Calculated properties

CO adsorbed on fluorinated rutile GeO2(110), with 5.6 terminal F and 5.6 bridging F per nm², coverage 0.93 per nm², intact / r²SCAN+rVV10 / d_min(C_ads···F_surf), nonbonded 2.97 Å / largest C-O bond length change, adsorbed minus free molecule -0.001 Å